Crystal	Space group	System	Theory	Remark	Surface energy [J m⁻²]
LaSeTeTl(11-20) surface	R3m, No. 160	thickness t = 11.2 Å	LDA	doubtful: it includes the strain energy of another functional's geometry	0.62
CoFe4Mn2(11-20) surface	R3m, No. 160	thickness t = 3.6 Å	PBEsol	doubtful	3.11
VNiGe	P21/m	(010) surface, 4.0 Å film	MACE-MPA-0 (machine-learned potential)	-	1.80
Ag2LaLiP2(10-10) surface	P-3m1, No. 164	thickness t = 14.8 Å	HSE06	doubtful: it includes the strain energy of another functional's geometry	1.17
Ga2IrSr2(010) surface	C2/m, No. 12	thickness t = 6.5 Å	PET-OMat-S (machine-learned potential)	-	0.68
FrLiPo(100) surface	P4/nmm, No. 129	thickness t = 10.3 Å	HSE06	-	0.22
AgCo2Ir(11-20) surface	R-3m, No. 166	thickness t = 5.3 Å	r²SCAN	-	1.92
Cd2OSe(110) surface	I-42d, No. 122	thickness t = 7.9 Å	HISS	doubtful: it includes the strain energy of another functional's geometry	0.51
AgCoLa2(010) surface	P21/m, No. 11	thickness t = 11.1 Å	MACE-MPA-0 (machine-learned potential)	-	0.74
AsSc2Se(11-20) surface	R-3m, No. 166	thickness t = 7.6 Å	r²SCAN	-	1.23
GeI3In(110) surface	Cmcm, No. 63	thickness t = 16.5 Å	LDA	doubtful: it includes the strain energy of another functional's geometry	0.25
NaMnCl3	R-3	(10-11) surface, 16.2 Å film	HSE06	-	0.24
ordered In0.2Ga0.8P0.4Sb0.6(11-20) surface	R3m, No. 160	thickness t = 6.3 Å	PBEsol	-	0.60
FeCoNi2	P-3m1	(11-20) surface, 6.2 Å film	PBEsol	-	2.77
Al5Fe2Ti(100) surface	I4/mmm, No. 139	thickness t = 3.9 Å	EAM (force field)	-	1.25
L12 Rh3Ta(111) surface	-	thickness t = 11.1 Å	PET-MAD-S 1.6 (machine-learned potential)	-	2.64
In4MgSr5(110) surface	P4/mmm, No. 123	thickness t = 11.4 Å	PBEsol	-	0.58
BeMgSe2(11-20) surface	P3m1, No. 156	thickness t = 7.8 Å	SevenNet-l3i5 (machine-learned potential)	-	0.27
Cu5PtSc6(010) surface	Cmmm, No. 65	thickness t = 20.5 Å	r²SCAN+SOC	doubtful: it includes the strain energy of another functional's geometry	1.44
In6Y(100) surface	P4/nbm, No. 125	thickness t = 9.8 Å	r²SCAN	-	0.71
RhSnY2(100) surface	P21/m, No. 11	thickness t = 17.4 Å	HISS	doubtful: it includes the strain energy of another functional's geometry	1.13
LaRu2GeSi	I4mm	(100) surface, 4.2 Å film	HSE12	doubtful: it includes the strain energy of another functional's geometry	2.12
Cs2NiPt2Se4(110) surface	Fmmm, No. 69	thickness t = 11.3 Å	PET-OMat-S (machine-learned potential)	-	0.61
CCaFe(101) surface	P4/nmm, No. 129	thickness t = 12.6 Å	mBEEF	doubtful: it includes the strain energy of another functional's geometry	1.28
CaSr5(010) surface	Pmmn, No. 59	thickness t = 6.2 Å	r²SCAN+rVV10	-	0.51
Pb3SnS2Se2	P4/mmm	(110) surface, 8.9 Å film	r²SCAN	-	0.29
GeO4Ti(100) surface	I-4m2, No. 119	thickness t = 7.4 Å	r²SCAN+SOC	doubtful: it includes the strain energy of another functional's geometry	0.90
AlCo2NiPt2(010) surface	C2/m, No. 12	thickness t = 7.4 Å	MS-B86bl	doubtful: it includes the strain energy of another functional's geometry	2.05
Ag2Ca8Rh(110) surface	C2/m, No. 12	thickness t = 10.0 Å	r²SCAN	-	0.50
ordered Hf0.5Zr0.5B2(11-20) surface	P6/mmm, No. 191	thickness t = 6.3 Å	MACE-MPA-0 (machine-learned potential)	-	3.01
CoFe5Mn2(100) surface	I4mm, No. 107	thickness t = 9.8 Å	PBEsol	-	3.00
La3AuS6	P-1	(110) surface, 7.1 Å film	SevenNet-0 (machine-learned potential)	-	0.51